Calculated properties

(110)-oriented cubic SnAu surface (space group Pm3̄m, no. 221), 7.4 Å film by PBEsol => E_vac − EF 4.48 eV
SrPtIn, (001) film, about 14 Å thick (on the ordered crystal's own axes) by HISS => E_vac − EF 3.61 eV
Au₈Ag, thin film exposing the (110) face, about 12 Å thick ({100} on the underlying cubic axes), with Cu for the outermost Au by r2SCAN => E_vac − EF 4.22 eV
(100)-oriented tetragonal CaRh₂Ge₂ surface (space group I4/mmm, no. 139), 6.2 Å film by LDA => E_vac − EF 4.45 eV
InCl₃, Zn-on-In substitution in a sheet, 1 in 8 by r2SCAN => E_vac − EF 8.32 eV
Hf6PtSe2 (space group P-62m), (10-10) surface, 19.2 Å film by r²SCAN+SOC => E_vac − EF 3.81 eV
(110)-oriented monoclinic Ti₃V₂N₄ surface (space group C2/m, no. 12), 11.1 Å film by vdW-DF3-opt1 => E_vac − EF 4.06 eV
(110)-oriented tetragonal Fe₂Pd₃Au surface (space group P4/mmm, no. 123), 5.8 Å film by LDA => E_vac − EF 4.99 eV